First-principles data

crystal	space group	system	theory	remark	result
Ge2STe3	Cm	+1.6% biaxial strain in the (001) plane	r2SCAN+D3(BJ)	doubtful: a label or description may not fit the structure that was computed	minimum optical phonon frequency ω_min at the Γ point (imaginary modes negative) 46.25 cm⁻¹
MgAg2Zn3	P6/mmm	-	DFT-HSE06	-	cell volume per atom 17.7 A^3/atom